Ga₉Rh₄Y₁₁ [Cmmm, orthorhombic]; r²SCAN; mean atoms-in-molecules (AIM) charge on Y: 1.52 e; mean atoms-in-molecules (AIM) charge on Rh: -1.63 e; mean atoms-in-molecules (AIM) charge on Ga: -1.13 e